DFT results

Compound  Space group  System  Theory  Remark  Minimum Mo–Ge interatomic distance in charge state -3 [angstrom]  Minimum Mo–Ge interatomic distance in charge state -4 [angstrom]
AsGeSe  Pnna, #52  interstitial molybdenum (Moᵢ)  DD-RSH-CAM  this charge state isn't settled  2.47  2.46